DFT results

LaPbAlTiO6 (P4_2/mmc, tetragonal), (001) biaxial strain, ε = -3% by DFT (LDA) (remark: doubtful) => CBM effective mass 1.26 m_0
B1 zinc oxide, (001) biaxial strain, ε = +1.6% by RPBE => CBM effective mass 0.20 m_0; vs observed: unstrained ZnO (P63mc): electron mass 0.25 m_e (bare mass, polaron effect removed, cyclotron resonance)
Te6O11Br2 (Cmcm, orthorhombic), under +3% shear between [001] and [010] by DFT (PBE) => CBM effective mass 0.89 m_0
ordered W0.25Mo0.75S1.5Se0.5 (Cm, monoclinic) by TASK => CBM effective mass 0.67 m_0